Computed values

We ran HSE06 on r²SCAN geometries on an O atom (bonded to 2 Ga and 1 Zn at 1.81 to 2.25 Å) in reduced-density amorphous InGaZnO4 (ρ = 5.24 g cm⁻³) (melt-quench model no. 2, without defects) (remark: such values missed their lab check; a learned potential made the glass) and found that its oxygen-17 quadrupolar coupling C_Q is 5.75 MHz.